Computed values

1. tetragonal AgF6V (P4_2/mcm, No. 132): DFT (r2SCAN) average Bader volume per Ag atom 18.9 Å³, average Bader volume per V atom 5.8 Å³, average Bader volume per F atom 13.4 Å³
2. monoclinic Ag6AuZn2 (C2/m, No. 12): DFT (r2SCAN) average Bader volume per Ag atom 17.4 Å³, average Bader volume per Au atom 20.1 Å³, average Bader volume per Zn atom 12.6 Å³
3. tetragonal GeLa2NSr (P4/mmm, No. 123): r²SCAN+rVV10 average Bader volume per Sr atom 19.2 Å³, average Bader volume per La atom 24.7 Å³, average Bader volume per Ge atom 43.5 Å³, average Bader volume per N atom 15.3 Å³
4. tetragonal Al5RhY (P4/mmm, No. 123): DFT (r2SCAN) average Bader volume per Y atom 15.4 Å³, average Bader volume per Rh atom 37.0 Å³, average Bader volume per Al atom 14.7 Å³
5. orthorhombic Ba5GaO11Rh2 (Pnma, No. 62): DFT (r2SCAN) average Bader volume per Ba atom 23.7 Å³, average Bader volume per Ga atom 8.5 Å³, average Bader volume per Rh atom 10.3 Å³, average Bader volume per O atom 14.3 Å³
6. triclinic C13H15Cl2NO2 (P-1, No. 2): r²SCAN+rVV10 average Bader volume per C atom 10.5 Å³, average Bader volume per H atom 4.8 Å³, average Bader volume per O atom 20.5 Å³, average Bader volume per N atom 13.4 Å³, average Bader volume per Cl atom 31.8 Å³
7. tetragonal C2FePu (P4/nmm, No. 129): DFT (r2SCAN) average Bader volume per Pu atom 16.9 Å³, average Bader volume per Fe atom 10.4 Å³, average Bader volume per C atom 10.0 Å³
8. τ-B6Co21Nb2: DFT (r2SCAN) average Bader volume per Nb atom 12.3 Å³, average Bader volume per Co atom 10.3 Å³, average Bader volume per B atom 7.4 Å³